{"formula": "monoclinic CrP2O8", "sg": "C2/c", "xc": "DFT (r2SCAN)", "B_0 [GPa]": 38}
{"formula": "Sr2AuZnN", "sg": "P21/m", "xc": "DFT (r2SCAN)", "per-atom electron population of the occupied Au(5d) states": 9.8, "gold 5d band centre (filled states only, Fermi level at zero) [eV]": -4.64, "per-atom electron population of the occupied Zn(3d) states": 10, "zinc 3d band centre (filled states only, Fermi level at zero) [eV]": -7.44, "per-atom electron population of the occupied N(2p) states": 4.8, "nitrogen 2p band centre (filled states only, Fermi level at zero) [eV]": -2.34}
{"formula": "trigonal Zr2N", "sg": "P-3m1", "xc": "DFT (r2SCAN)", "μ_0M_s [T]": 0.13, "P(E_F) [%]": -41}
{"formula": "triclinic C2H6AuO2PS2", "sg": "P-1", "xc": "r²SCAN+rVV10", "per-atom electron population of the occupied Au(5d) states": 9.6, "occupied Au 5d band center relative to the valence band maximum [eV]": -2.93, "per-atom electron population of the occupied H(1s) states": 0.6, "occupied H 1s band center relative to the valence band maximum [eV]": -5.62, "per-atom electron population of the occupied C(2p) states": 3.0, "occupied C 2p band center relative to the valence band maximum [eV]": -6.19}